First-principles data

r2SCAN meta-GGA gives Cu2AgZn2Ga2 (space group C2/m) a volume of 14.4 Å³/atom.
r2SCAN meta-GGA gives orthorhombic Ag5Ga4 (space group Immm) a volume of 17.0 Å³/atom.
r2SCAN meta-GGA predicts that tetragonal Pd2Ti3Zn (space group P4mm) has a volume of 15.5 Å³/atom.
r2SCAN meta-GGA gives tetragonal Ge2Pd9Sr (space group I41/amd) a volume of 16.7 Å³/atom.
r²SCAN+rVV10 predicts that orthorhombic Ba2BiPd2 (space group Immm) has a volume of 28.2 Å³/atom.
r2SCAN meta-GGA predicts that monoclinic AmBiO3 (space group C2/m) has a volume of 17.0 Å³/atom.
r2SCAN meta-GGA predicts that cubic Ni2SnY (space group Fm-3m) has a volume of 16.7 Å³/atom.
r²SCAN+rVV10 predicts that tetragonal PaSbTe (space group P4/nmm) has a volume of 28.5 Å³/atom.
r²SCAN+U gives orthorhombic CuO5RhSr2 (space group Cmc21) a volume of 12.9 Å³/atom.
r2SCAN meta-GGA gives tetragonal Cu2GaGeY (space group P4/nmm) a volume of 16.6 Å³/atom.
r2SCAN meta-GGA gives monoclinic HfNa2S6U2 (space group C2/m) a volume of 24.6 Å³/atom.
r2SCAN meta-GGA predicts that orthorhombic MnPtZn4 (space group Cmmm) has a volume of 14.2 Å³/atom.
r2SCAN meta-GGA predicts that Rb2KNaPb4 (space group Cmcm) has a volume of 41.3 Å³/atom.
r²SCAN+U predicts that Li3MnO4 (space group Pmn21) has a volume of 10.3 Å³/atom.
r2SCAN meta-GGA gives tetragonal AlRu2Sn (space group P4/mmm) a volume of 14.8 Å³/atom.
r²SCAN+rVV10 predicts that hexagonal Ga4SSe3 (space group P63mc) has a volume of 23.8 Å³/atom.
r²SCAN+rVV10 gives trigonal Br8CsTl3 (space group P-3m1) a volume of 48.5 Å³/atom.
r²SCAN+rVV10 predicts that monoclinic Hg2I6Tl2U (space group C2/m) has a volume of 42.5 Å³/atom.
r2SCAN meta-GGA gives rhombohedral CoCuTe6 (space group R-3) a volume of 24.8 Å³/atom.
r2SCAN meta-GGA predicts that tetragonal CuOSbY (space group P4/nmm) has a volume of 18.6 Å³/atom.
r2SCAN meta-GGA predicts that tetragonal Al2AuTc (space group P4/mmm) has a volume of 14.5 Å³/atom.
r2SCAN meta-GGA predicts that hexagonal Ba3Ca3Sr (space group P6/mmm) has a volume of 56.5 Å³/atom.
r2SCAN meta-GGA predicts that trigonal Ba3CaO9Pa2 (space group P-3m1) has a volume of 17.2 Å³/atom.
r2SCAN meta-GGA gives cubic CaCrH6Na (space group F-43m) a volume of 10.5 Å³/atom.
r²SCAN+rVV10 predicts that monoclinic MgScTe3Tl (space group P21/m) has a volume of 32.1 Å³/atom.
r2SCAN meta-GGA predicts that CmPN3 (space group P21) has a volume of 13.2 Å³/atom.
r2SCAN meta-GGA predicts that cubic AlCo4Y (space group F-43m) has a volume of 13.9 Å³/atom.
r²SCAN+rVV10 predicts that Hg2CdTeSe2 (space group Cmc21) has a volume of 30.7 Å³/atom.
r2SCAN meta-GGA predicts that cubic Laves phase Al2Er has a volume of 19.6 Å³/atom.
r2SCAN meta-GGA gives orthorhombic Na2RaSn (space group Pmmn) a volume of 37.8 Å³/atom.
r2SCAN meta-GGA gives monoclinic NpO6PdSr2 (space group C2/m) a volume of 15.0 Å³/atom.
r²SCAN+U predicts that KCeCu2Cl8 (space group P-1) has a volume of 28.8 Å³/atom.